Compound & Space group & Case & Method & Result \\
\hline
tetragonal HoMn₂Ge₂(001) slab & I4/mmm, tetragonal & outermost layer Ho, subsurface Ge and 2 Mn & r²SCAN & work function 2.67 eV \\
trigonal InSiSe₃ & P3̄1m, trigonal & hydrogen in an interstitial position (Hᵢ), at the defect's most favorable μ limit & r2SCAN+rVV10 with HSE06 band edges & formation energy with Fermi level in mid gap 1.13 eV \\